Simulation summary

At the PBEsol level, Fe2Si [P-3m1] shows a phonon-limited resistivity at 300 K of 25.0 μΩ cm.